{"formula": "interstitial H atom near the interface of a SiO2 layer on Ge(001)", "case": "depth of 1.0 Å in amorphous SiO2 from interface 2, 1 O neighbor(s) in charge state +1, 1 O neighbor(s) in charge state -1", "xc": "TASK", "remark": "one site in one model; shallow levels aren't counted; includes a wider rearrangement of the stack; the H stays a proton, with its electrons on the stack's own atoms", "q(EF = E_VBM), Ge [e]": 1, "stable charge state at the Ge CBM [e]": -1}